Simulation summary

compound  case  theory  remark  result
Fe on Ga's site with added H near the interface of Si3N4 on the polar faces of GaN  3.2 Å inside GaN from interface 1, Si3N4/GaN on the (0001) Ga face  HSE06  one site in one model  total spin moment in charge state +1 5 μ_B; maximum on-site spin moment from Hirshfeld partitioning, on Fe, charge state +1 3.96 μ_B
an O vacancy near the interface of Al2SiO5 on GaN(0001)  3.0 Å into the amorphous Al2SiO5 from interface 1, the Ga face, (0001), of GaN against Al2SiO5, at a site bonded to 1 Al + 1 Si  HSE06  one site in one model  total spin moment in charge state +2 0.00 μ_B; shortest Si–Al separation across the vacancy, charge state +2 4.53 Å
Al on W's site beside a vacancy of S in free-standing monolayer 2H-WS2  -  HSE06  may be a broken-symmetry spin state; such sites, shapes and spins missed their lab check  overall spin moment when the charge is +1 0.0 μ_B
O vacancy in the vicinity of the a-SiO2/a-La2O3 interface  0.5 Å from interface 1 in a-La2O3, coordinated by 2 La and 1 Si  HSE06  one site in one model  total spin moment in charge state +2 0.00 μ_B; minimum La–La distance across the vacancy (q = +2) 3.98 Å
Si-site Ga near the a-SiO2/a-InGaZnO4 interface  0.1 Å from interface 1 in a-SiO2, coordinated by 4 O  HSE06  one site in one model  total spin moment in charge state 0 1 μ_B; closest-neighbor bond length of the Ga atom, to O, charge state 0 1.781 Å; atomic charge of Ga in the intrinsic atomic orbital basis, charge state 0 1.11 e; maximum on-site spin moment from Hirshfeld partitioning, on O, charge state 0 0.62 μ_B
interstitial H near the interface of SiO2 on relaxed Si0.5Ge0.5(001)  0.3 Å into the Si0.5Ge0.5 from interface 1, bonded to 2 Si at charge +1, bonded to 1 Si at charge -1  HSE06  one site in one model  total spin moment in charge state +1 0.00 μ_B; closest-neighbor bond length of the H atom, to Si, charge state +1 1.611 Å; atomic charge of H in the intrinsic atomic orbital basis, charge state +1 -0.19 e
O vacancy with added N near the amorphous HfO2/amorphous SiO2 interface (model 2)  0.3 angstroms inside the HfO2 (amorphous) from interface 1  HSE06  one site in one model  total spin moment in charge state -1 0.00 μ_B; closest-neighbor bond length of the N atom, to Si, charge state -1 1.657 Å; atomic charge of N in the intrinsic atomic orbital basis, charge state -1 -1.08 e
substitutional As on the Ga site near the interface of In0.5Ga0.5As grown pseudomorphically on InP(001)  distance from interface 1 into In0.5Ga0.5As = 2.3 Å, 4 bonds to As  HSE06  one site in one model  total spin moment in charge state +2 0.00 μ_B; shortest bond length of the As atom, to As, charge state +2 2.468 Å; atomic charge of As in the intrinsic atomic orbital basis, charge state +2 0.34 e
C_i near the interface of nitrided SiO2 with polar-face 4H-SiC  1.2 Å into the amorphous SiO2 from interface 1, the Si face, (0001), of 4H-SiC against nitrided SiO2, bonded to 1 C + 1 H at charge +2, bonded to 1 C + 1 H + 2 Si at charge -2  HSE06  one site in one model; the defect moves or rebonds away from this site  total spin moment in charge state -1 1 μ_B; closest-neighbor bond length of the C atom, to H, charge state -1 1.083 Å; atomic charge of C in the intrinsic atomic orbital basis, charge state -1 -0.55 e; maximum on-site spin moment from Hirshfeld partitioning, on C, charge state -1 0.44 μ_B
H_i near the a-Al2O3/bixbyite In2O3(001) interface  2.6 Å into the bixbyite In2O3 from interface 2, bonded to 1 O at charge +1, bonded to 1 Al + 1 In at charge -1  HSE06  one site in one model  total spin moment in charge state 0 1 μ_B; atomic charge of H in the intrinsic atomic orbital basis, charge state 0 0.06 e; maximum on-site spin moment from Hirshfeld partitioning, on H, charge state 0 0.43 μ_B
interstitial H near the interfaces of the Si(001)/SiO2/ZrO2 stack  at 0.4 Å from interface 2 into a-ZrO2 (first SiO2/a-ZrO2 interface), q = +1: bonded to 1 O, q = -1: bonded to 2 Zr  HSE06  one site in one model; its depth differs with its charge  total spin moment in charge state -1 0.00 μ_B; closest-neighbor bond length of the H atom, to Zr, charge state -1 1.905 Å; atomic charge of H in the intrinsic atomic orbital basis, charge state -1 -0.21 e
V_As near the interface of coherently strained Al0.25Ga0.75As on GaAs(001)  distance from interface 1 into GaAs = 6.4 Å, 4 bonds to Ga  HSE06  one site in one model  total spin moment in charge state +3 0.00 μ_B; minimum Ga–Ga distance across the vacancy (q = +3) 4.85 Å
an N vacancy with added Cl near the interface of Al2O3 on Al0.25Ga0.75N(0001)  1.5 Å into the Al0.25Ga0.75N from interface 1, the Ga face, (0001), of Al0.25Ga0.75N against Al2O3  HSE06  one site in one model  total spin moment in charge state 0 0.00 μ_B; closest-neighbor bond length of the Cl atom, to Al, charge state 0 2.308 Å; atomic charge of Cl in the intrinsic atomic orbital basis, charge state 0 0.04 e
interstitial H in the GeO2/Ge(111) interface region  2.2 Å inside a-GeO2 from interface 1, O coordination number 1 (q = +1) and 1 (q = -1)  HSE06  one site in one model; the H stays a proton, with its electrons on the stack's own atoms  total spin moment in charge state -1 0.00 μ_B; closest-neighbor bond length of the H atom, to O, charge state -1 0.968 Å; atomic charge of H in the intrinsic atomic orbital basis, charge state -1 0.40 e
In on Hf's site near the interface of amorphous HfO2 on amorphous InGaZnO4  0.4 Å into the amorphous HfO2 from interface 1, at a site bonded to 6 O  HSE06  one site in one model  total spin moment in charge state 0 1 μ_B; closest-neighbor bond length of the In atom, to O, charge state 0 1.996 Å; atomic charge of In in the intrinsic atomic orbital basis, charge state 0 1.16 e; maximum on-site spin moment from Hirshfeld partitioning, on O, charge state 0 0.47 μ_B
regular Si-Si bond with added NH near the interface of SiO2 on Si0.75Ge0.25(001) strained to Si  at a depth of 1.6 Å in the Si0.75Ge0.25 from interface 1  HSE06  one site in one model  total spin moment in charge state 0 0.00 μ_B
a Si vacancy near the interface of Al2O3 on 4H-SiC(0001)  5.9 Å into the 4H-SiC from interface 1, the Si face, (0001), of 4H-SiC against Al2O3, at a site bonded to 4 C  HSE06  one site in one model; the defect moves or rebonds away from this site  total spin moment in charge state +1 1 μ_B; minimum C–C distance across the vacancy (q = +1) 1.57 Å; maximum on-site spin moment from Hirshfeld partitioning, on C, charge state +1 0.52 μ_B
interstitial O near the interface of amorphous HfO2 on amorphous Al2O3  1.7 Å into the amorphous Al2O3 from interface 1, bonded to 2 Al + 1 Hf at charge +2, bonded to 3 Al at charge -2  HSE06  one site in one model; the defect moves or rebonds away from this site  total spin moment in charge state +2 0.00 μ_B; closest-neighbor bond length of the O atom, to Al, charge state +2 1.806 Å; atomic charge of O in the intrinsic atomic orbital basis, charge state +2 -0.82 e
Ga-site Sn near the a-Al2O3/a-InGa3Zn2O8 interface  0.7 Å from interface 1 in a-InGa3Zn2O8, coordinated by 4 O  HSE06  one site in one model  total spin moment in charge state -1 0.00 μ_B; closest-neighbor bond length of the Sn atom, to O, charge state -1 2.107 Å; atomic charge of Sn in the intrinsic atomic orbital basis, charge state -1 1.06 e
Al vacancy close to the SiO2/Al0.25Ga0.75N interface for the two polar orientations of Al0.25Ga0.75N  d = 5.8 Å from interface 1 on the Al0.25Ga0.75N side, metal-polar Al0.25Ga0.75N (0001) contacting SiO2, 4×N coordination  HSE06  one site in one model  total spin moment in charge state 0 3 μ_B; minimum N–N distance across the vacancy (q = 0) 3.40 Å; maximum on-site spin moment from Hirshfeld partitioning, on N, charge state 0 0.72 μ_B
O vacancy plus S close to the interface between amorphous Al2O3 and β-phase Ga2O3(-201)  interface 1, 1.1 Å deep in β-Ga2O3  HSE06  one site in one model  total spin moment in charge state +2 0.00 μ_B; closest-neighbor bond length of the S atom, to O, charge state +2 1.660 Å; atomic charge of S in the intrinsic atomic orbital basis, charge state +2 0.49 e
one N atom on free-standing monolayer h-BN with a four-atom hole (one N and its three neighbours) whose 6 rim atoms are replaced by O  at the transition state for passing through  RPBE-D3(0) on r²SCAN+rVV10 geometries  changing places with one of the sheet's atoms may be far easier  net spin magnetisation 3 μ_B
Hf-site In near the a-HfO2/a-In2O3 interface  1.3 Å from interface 1 in a-HfO2, coordinated by 6 O  HSE06  one site in one model  total spin moment in charge state 0 1 μ_B; closest-neighbor bond length of the In atom, to O, charge state 0 2.053 Å; atomic charge of In in the intrinsic atomic orbital basis, charge state 0 1.17 e; maximum on-site spin moment from Hirshfeld partitioning, on O, charge state 0 0.61 μ_B
O vacancy plus H close to the interface between orthorhombic-phase Hf0.5Zr0.5O2(100) and amorphous SiO2  orthorhombic Hf0.5Zr0.5O2 side, distance to interface 1 = 3.0 Å  HSE06  one site in one model; the passivant doesn't stay bonded at the defect; its depth differs with its charge  total spin moment in charge state +3 0.00 μ_B; closest-neighbor bond length of the H atom, to O, charge state +3 0.969 Å; atomic charge of H in the intrinsic atomic orbital basis, charge state +3 0.40 e